Simulation summary

- CaBiBS4 in C2/m, atomically thin sheet, 1L nanosheet: rVV10 ionization energy 6.2 eV
- Zr4CoPd(110) in P4/mcc, slab thickness = 9.1 Å: r2SCAN+rVV10 surface energy per unit area 1.8 J m⁻²
- Hf5In3 in P63/mcm, W_Hf center (8-fold site), 1 out of 20: MS0 (remark: doubtful: it includes the strain energy of another functional's geometry) substitutional energy 0.9 eV
- Ga2Al2NP3 in R3m, neutral Al-on-P antisite (next to 3 Al and 1 Ga), 32-atom cell: DFT (PBEsol) (remark: doubtful: the moment doesn't fit the electron count, so bands are partly filled on this k-mesh) calculated highest occupied to lowest unoccupied eigenvalue gap 0.000 eV
- SnSeTe(110) in Pnma, slab thickness = 7.8 Å: r2SCAN meta-GGA E_vac − E_F 4.9 eV
- In4GaTe3Se2(010) in R3m, slab thickness = 6.3 Å: HSE06 hybrid DFT density of states within about 0.2 eV of the Fermi energy 0.199 states/eV per atom
- RhNiCu2 in C2/m: r2SCAN meta-GGA bulk elastic modulus 206 GPa
- AgRu(11-20) in R-3m, slab thickness = 5.4 Å: DFT-LDA E_vac − E_F 4.6 eV
- MgZn2Te3 in Cmc21, neutral Mg vacancy, 24-atom cell: RS-DDH calculated largest eigenvalue gap in the neighborhood of the Fermi level 1.751 eV, calculated highest occupied to lowest unoccupied eigenvalue gap 0.000 eV
- Fr2AgAuCl6(100) in I4/mmm, slab thickness = 10.9 Å: HSE06 hybrid DFT average nearest-neighbour interatomic distance 2.601 angstrom, separation of the film's two opposite outermost atomic planes 10.82 angstrom, closest atom–atom distance 2.290 angstrom
- Ag2Zn3Ga2(100) in C2/m, slab thickness = 8.6 Å: HSE06 hybrid DFT (remark: doubtful) density of states within about 0.2 eV of the Fermi energy 0.262 states/eV per atom
- Pd3Te, (110) film, about 14 Å thick, with Zr for the outermost Pd: HSE06 hybrid DFT (remark: doubtful: the cells may differ in a second way, such as a distortion that only some of them made, so their differences needn't come from the stated change) density of states within about 0.2 eV of the Fermi energy 0.371 states/eV per atom
- Cs4RhO4 in C2/m: MACE-MPA-0 (machine-learned potential) isotropic shear modulus μ (Hill approximation) 5.76 GPa, aggregate Young's modulus Y (VRH) 15.64 GPa, Hill-averaged Poisson ratio 0.356, polycrystalline longitudinal elastic wave velocity v_l 2.278 km s⁻¹, isotropic aggregate V_S 1.077 km s⁻¹, Debye temperature from elastic wave velocities 121.9 K
- LaCoC(010) in P21/c, slab thickness = 9.3 Å: r2SCAN+rVV10 E_vac − E_F 2.6 eV
- LaPt2AlSi in P4/nmm: WC density of states within about 0.4 eV of the Fermi energy 0.675 states/eV per atom
- SnCd2HgS4 in I-4: PET-OMAD-S (machine-learned potential) maximum zone-centre vibrational frequency of the computational cell 277.8 cm^-1